{"compound": "Co–ring bond cleavage in Co(cyclo[CCHCHCHCH])(CO)₂* yielding Co(CO)₂* and cyclo[CCHCHCHCH]* on an Al/Co-terminated CoAl(110) slab", "method": "harmonic transition-state theory on r²SCAN+rVV10//rev-vdW-DF2", "remark": "the same calculation in rev-vdW-DF2 missed its lab check on barriers; the energy of spin polarization is rev-vdW-DF2's; no saddle, and the path may rise further; the slab's lower magnetic state isn't used", "log10(k_f/s⁻¹) at 200 °C": -3.5, "log10(k_f/s⁻¹) at 300 °C": -0.5, "log10(k_f/s⁻¹) at 400 °C": 1.6, "log10(k_rev/s⁻¹) at 300 °C, per site at unit coverages": 6.9}
{"compound": "pristine molybdenum (110) substrate", "system": "C atom (bonded to H, 2 C and Ru; one of 4 alike) of intact adsorbed (benzene)(1,3-cyclohexadiene)ruthenium, adsorption density 0.89 nm⁻²", "method": "PBEsol ΔSCF on r²SCAN+rVV10 geometries", "remark": "not checked against measurements; partly dissociated, with a bond stretched by over 18%", "core-level C 1s binding-energy shift (relative to C bonded to H, 2 C and Ru in gaseous Ru(C6H6)(chd), 1.43, 1.52 and 2.16 Å from its heavy neighbours, after adding the adsorbate-free surface's work function) [eV]": 0.00}
{"compound": "AlNi", "space_group": "#221", "system": "chlorine trapped by the nickel vacancy, 8 Al and 6 Ni around Cl, counting Ni vacancy formation relative to pure Ni, Cl supplied by HCl with loss of H₂", "method": "PBEsol on rescaled r²SCAN geometries", "remark": "not checked against measurements", "heat of solution without zero-point correction [eV]": 4.16, "solution energy including r2SCAN zero-point energy [eV]": 4.13}
{"compound": "wurtzite ZnO", "space_group": "#186", "system": "defect pair of N incorporated on the O sublattice and a native Zn interstitial, charge +2, spin 1/2, about C1 symmetry, nucleus: Zn with 4 O at 1.92 to 2.26 Å, 1 N at 2.11 Å and 5 Zn at 2.48 to 2.65 Å, part of the defect, 2.11 Å from the atom with the most spin", "method": "HSE06", "remark": "the isotropic part lacks core polarization", "isotropic hyperfine coupling constant of ⁶⁷Zn [MHz]": -20.4, "⁶⁷Zn anisotropic hyperfine constant b (A∥ = a + 2b) [MHz]": -0.92}
{"compound": "CCCH2O adsorbed on Cu(111)", "method": "rev-vdW-DF2", "d_min(C–Cu), adsorbate C to surface Cu [angstrom]": 1.92, "d_min(O–Cu), adsorbate O to surface Cu [angstrom]": 2.01, "maximum C-C bond length within the adsorbate [angstrom]": 1.46, "adsorbate C–H bond length [angstrom]": 1.11, "adsorbate C–O bond length [angstrom]": 1.43}
{"compound": "subsurface carbon occupying an interstitial position in Al-terminated RuAl(100)", "system": "C in its lowest-energy position at 2.15–4.3 Å depth, 1.4 atoms nm⁻²", "method": "rev-vdW-DF2", "C local vibrational mode (LVM) frequency, lowest of three, host frozen [1/cm]": 532, "ν_mid(C) (middle of 3 modes, fixed host) [1/cm]": 535, "C vibrational frequency (highest of three modes, frozen lattice) [1/cm]": 855}
{"compound": "gas-phase dissociation InHMe2⁺ → InHMe⁺ + CH3", "method": "ωB97M-V//ωB97X-D3(BJ)", "remark": "not checked against measurements", "dissociation energy at 0 K [eV]": 0.59}
{"compound": "Pd(100) with one top-layer Pd atom replaced by Zn", "method": "rev-vdW-DF2", "remark": "this method missed its lab check on pure metals", "E_f(Zn_Pd) with respect to solid Zn and Pd [eV]": -1.42, "energy of the impurity at this site relative to the same kind of site 3.9 Å deep (negative means more stable here) [eV]": 0.05}
{"compound": "decomposition of surface-bound CH₃NC(CH₃)O to surface-bound CH₃C(O)NCH₂ and hydrogen adatom on Ru(0001)", "method": "harmonic transition-state theory on RPBE//rev-vdW-DF2", "log10(k_f/s⁻¹) at 200 °C": 7.5, "log10(k_f/s⁻¹) at 300 °C": 8.4, "log10(k_f/s⁻¹) at 400 °C": 9.1, "log10(k_rev/s⁻¹) at 300 °C, per site at unit coverages": 6.0}
{"compound": "atomic H adsorbed on amorphous SiO2 with 2.1 OSiMe3 and 2.1 OH per nm²", "system": "coverage 0.69 per nm²", "method": "r²SCAN+rVV10", "remark": "one small patch, and a learned potential made the glass; the surface is metastable, as it has a lower form; at best metastable, as a reacted form is lower in r2SCAN+rVV10", "deformation energy of the substrate [eV]": 0.00, "interaction energy between the deformed adsorbate and the deformed surface [eV]": -0.11, "nonlocal dispersion component of E_ads [eV]": -0.05, "zero-point energy change upon adsorption (ΔZPE) [eV]": 0.04, "ω_max of the adsorbate (harmonic) [1/cm]": 286}
{"compound": "V_O defect in amorphous In-Ga-Zn oxide, In/Ga/Zn = 1/3/6", "system": "averaged over sites", "method": "HISS", "remark": "a learned potential made the glass; not checked against measurements; some of its traps are shallow in r2SCAN, and may ionise in a larger cell", "(2+/0) defect level below the bottom of the conduction band [eV]": 0.40, "energy separation E_C − E_T for the +2/0 transition, each charge state having made any downhill hop [eV]": 0.30, "E_c − E_t(+2/0), both charges kept at one site [eV]": 0.55}
{"compound": "Si(100)-(2×1), with one H on each dimer atom", "system": "etch step (*O)(*Si)(*SiH)SiH + HCl(g) → (*O)(*Si)SiHCl + *SiH2 (HCl breaking the Si-Si dimer bond; O inserted in one of its back bonds), 1.18 nm² cell", "method": "transition-state theory on RPBE//r²SCAN+rVV10", "remark": "r2SCAN+rVV10 missed its lab check on barriers", "log10 of the pseudo-first-order rate constant in s⁻¹ per free site, from the gas at 1 Torr and 25 °C": -23.9, "log10 of the pseudo-first-order rate constant in s⁻¹ per free site, from the gas at 1 Torr and 250 °C": -12.2, "log10 of the pseudo-first-order rate constant in s⁻¹ per free site, from the gas at 1 Torr and 600 °C": -5.9}
{"compound": "HfO2/SiO2 on Si(001) (model 2)", "system": "Si atom (bonded to 4 O at 1.59 to 1.64 Å; 2.0 Å into the amorphous SiO2 from the SiO2/HfO2 interface nearest the channel's upper face) in a stack", "method": "r²SCAN ΔSCF on HSE06 geometries", "remark": "atoms' shifts narrowly missed their lab check; one small model of the interface; the frozen core made Si's shifts 12% too large in test molecules; includes this model's interface dipole", "Si 2p binding energy shift relative to the average inside the Si layer [eV]": 4.40}
{"compound": "InGaZnO4", "space_group": "P2/m", "system": "Os on Ga's site, with its cations ordered, net spin 1 μB at charge +2 and 0 μB at charge +1", "method": "HSE06", "remark": "the spin is unsure", "generalised configuration coordinate offset ΔQ between the +2 and +1 charge states [amu^½ Å]": 2.05, "maximum atomic displacement between charge states +2 and +1 [angstrom]": 0.10}
{"compound": "polar orthorhombic (Pca21) HfO₂ with Mg on 3.12% of the cation sites and compensating vacancies on 1.56% of the O sites", "system": "(111) layer biaxially strained by -1%, one Hf₃₁MgO₆₃ quasirandom cell, no configurational averaging", "method": "r2SCAN", "remark": "not checked against measurements", "mean static relative permittivity at constant strain": 20.8, "static relative permittivity ε_r along the film normal at constant strain": 21.8, "direction-averaged optical permittivity": 4.64, "static dielectric constant for E ∥ a (long axis), clamped cell": 18.5, "static dielectric constant along b at fixed strain": 22.1, "clamped static relative permittivity along the polar axis c": 21.7}
{"compound": "2H-WS₂", "system": "Ir incorporated on the W sublattice", "method": "DD-RSH-CAM", "emission FWHM at 300 K for electron capture in charge state 0 [eV]": 0.21}
{"compound": "SnO₂ (tetragonal, P42/mnm) with 6.25% Pb occupancy of the Sn site (1.7×10²¹ cm⁻³)", "system": "periodically repeated neutral dopants, lattice constants fixed at the undoped r2SCAN values, no SOC", "method": "r2SCAN", "remark": "the same calculation in HSE06 missed its lab check", "calculated doping-induced band gap change between the host-like band edges [eV]": -0.160}
{"compound": "cyclo-CH(SiH₂)CHCHCHCH adsorbed on the Ni/Si-terminated NiSi(111) surface", "method": "optB88-vdW//rev-vdW-DF2", "remark": "the same calculation in rev-vdW-DF2 missed its lab check", "E_form (ref. SiH₄(g), CH₄(g), H₂(g)) [eV]": 4.04}
{"compound": "monoclinic HfO₂", "space_group": "#14", "system": "Y incorporated on the Hf sublattice", "method": "r2SCAN", "number of unpaired electrons (q = +1)": 0.0, "number of unpaired electrons (q = 0)": 1, "number of unpaired electrons (q = -1)": 0.0}
{"compound": "ferroelectric HfO₂ (space group Pca2_1) with aluminum on 12.5% of the cation sites filling contiguous a-normal cation layers in succession and compensated by vacancies on 3.12% of the oxygen sites", "system": "stress-free Hf₂₈Al₄O₆₂ supercell, uniform polarization switching with interchange of the polar and nonpolar layers", "method": "LDA", "remark": "not checked against measurements", "energy difference between the reversed and initial states at fixed dopant positions [meV per formula unit]": 14.7, "c-axis spontaneous polarization, half the polarization change on switching [μC/cm²]": 41.6}
{"compound": "an isolated pair of neutral He and Zr atoms", "system": "lowest electronic state found, relative to the separate atoms", "method": "scalar-relativistic Hartree-Fock", "remark": "not checked against measurements", "interaction energy ΔE_int at 0.7 Å [eV]": 76.80, "interaction energy ΔE_int at 0.8 Å [eV]": 49.53, "interaction energy ΔE_int at 0.9 Å [eV]": 32.96, "interaction energy ΔE_int at 1 Å [eV]": 22.21, "interaction energy ΔE_int at 1.1 Å [eV]": 14.96, "interaction energy ΔE_int at 1.2 Å [eV]": 10.03}
{"compound": "gaseous BiH2Ph", "method": "PBE0-D3(BJ)", "dipole moment [D]": 0.79, "highest occupied molecular orbital eigenvalue, ε_HOMO [eV]": -7.12, "calculated E_LUMO − E_HOMO [eV]": 6.46, "ZPE [kJ/mol]": 270.0, "standard entropy S° at 298 K [J/(mol K)]": 376, "harmonic wavenumber of the most intense infrared absorption [1/cm]": 1808}
{"compound": "gas-phase dissociative electron attachment e⁻ + AuMe(NH3) → Au(NH3) + CH3⁻", "method": "B2GP-PLYP-D3(BJ)//ωB97X-D3(BJ)", "remark": "not checked against measurements", "thermodynamic threshold energy at 0 K [eV]": 3.41}
{"compound": "vapor-phase S(OH) splitting into one sulfur atom and OH", "method": "B2GP-PLYP-D3(BJ)//ωB97X-D3(BJ)", "remark": "not checked against measurements", "BDE at 0 K [eV]": 3.18}
{"compound": "Al₃Ni₂", "space_group": "#164", "system": "Cl interstitial", "method": "RPBE", "remark": "not checked against measurements; a host atom left its site as it relaxed", "relative formation energy of Cl (most stable site = 0) under extreme Ni-rich conditions, at which a native defect forms at no energy cost [eV]": 0.08, "relative formation energy of Cl (most stable site = 0) under extreme Al-rich conditions, at which a native defect forms at no energy cost [eV]": 0.98, "E_f − E_f,min for Cl sites at mid-range chemical potentials [eV]": 0.53}
{"compound": "W₂N", "space_group": "#141", "system": "randomly distributed substitutional Al on W sites, concentration 18% on the tungsten sublattice, 12.0 per 100 sites overall, frozen ions, orientationally averaged", "method": "PBEsol + Kubo-Greenwood", "remark": "not checked against measurements", "residual resistivity ρ_0 [uOhm cm]": 134, "concentration-normalised residual resistivity of the defects [μΩ cm per % of sites]": 11}
{"compound": "gaseous SiHBr2I", "system": "name: dibromoiodosilane", "method": "binary-encounter-Bethe (BEB) theory on Hartree-Fock orbitals with an ωB97M-V threshold", "remark": "not checked against measurements", "total electron ionization (EI) cross-section maximum [Å²]": 15.8, "electron energy at the ionization cross section maximum [eV]": 60}
{"compound": "decomposition of surface-bound WOF₄ to surface-bound WOF₃ and fluorine adatom on W(110)", "method": "optB88-vdW//rev-vdW-DF2", "remark": "the same calculation in rev-vdW-DF2 missed its lab check", "forward activation barrier from the adsorbed reactant [eV]": 0.14, "TS energy vs. gas-phase reactant [eV]": -2.76}
{"compound": "I substituting for one Nb atom at a depth of 1.2 Å in Si-terminated NbSi₂(101̄2)", "system": "I displaced from the lattice site after relaxation", "method": "rev-vdW-DF2", "remark": "this method missed its lab check on pure metals; a host atom moved far off its site", "substitution energy of I for Nb (I referenced to gas-phase HI minus ½ H₂, Nb to solid Nb) [eV]": 0.94}
{"compound": "a-Ir₆₅Si₃₅", "system": "quenched from the melt", "method": "r²SCAN on PBEsol geometries", "remark": "not fully relaxed; a learned potential made the glass", "electronic DOS N(ε_F) per atom [states/(eV atom)]": 0.51}
{"compound": "a-Al₂O₃ slab with 7.2 surface OH per nm²", "system": "reaction O-H* + HfCpCl3 → O-Hf(C5H5)Cl2* + HCl (HfCpCl3 = trichloro(cyclopentadienyl)hafnium), 1.11 nm² supercell", "method": "ωB97M-V//r²SCAN+rVV10", "remark": "r2SCAN+rVV10 missed its lab check on barriers; a higher saddle may lie on the way; a lower path may exist; includes a surface proton's move; one patch of a glass that a learned potential made; other bonds change too; the slab has a lower form", "transition-state energy relative to the adsorbed state [eV]": 1.16}
{"compound": "bare Ge(100) in the p(2×2) buckled-dimer reconstruction", "system": "reaction SiH4 → SiH3* + H*, 1.28 nm² supercell", "method": "HSE06-D3(BJ)//r²SCAN+rVV10", "remark": "r2SCAN+rVV10 missed its lab check on barriers; a lower path may exist", "transition-state energy relative to the adsorbed state [eV]": 0.68, "ΔE‡ relative to the separated reactants [eV]": 0.20}